{"formula": "HgPb2ZnSeTe3", "sg": "Pmm2", "xc": "PBEsol", "lowest optical phonon at the zone centre (negative if imaginary) [cm⁻¹]": 14.79}
{"formula": "Ta2CrMn", "sg": "Fm-3m, No. 225", "xc": "SevenNet-l3i5 (machine-learned potential)", "lowest optical phonon at the zone centre (negative if imaginary) [cm⁻¹]": 105.0}
{"formula": "Ba2MgUO6", "sg": "Fm-3m", "xc": "PBEsol", "lowest optical phonon at the zone centre (negative if imaginary) [cm⁻¹]": -69.31, "mean electronic relative permittivity": 4.422, "long-wavelength refractive index (mean over directions)": 2.103, "birefringence (extraordinary less ordinary index)": 0.000}
{"formula": "FeCo3Pt3", "sg": "R3m, No. 160", "xc": "MACE-MPA-0 (machine-learned potential)", "lowest optical phonon at the zone centre (negative if imaginary) [cm⁻¹]": 41.19}